Simulation summary

Compound  Symmetry  Case  Theory  Formation energy E_f [eV]
wurtzite AlAs  P63mc  neutral Cu interstitial, 36-atom cell, Al-rich  PBEsol  1.76
LaAlO3  I4/mcm  neutral aluminum vacancy, 40-atom simulation cell, with respect to the elemental phases  PET-OMat-S (machine-learned potential)  11.55
ordered Mo0.5W0.5S0.5Se1.5  P3m1  neutral sulfur on the tungsten site, 24-atom simulation cell, with respect to the elemental phases  PBE+D3(BJ)  5.23
MgZnAl4O8  F-43m  neutral H interstitial, 28-atom cell, from the pure elements  PBE  3.07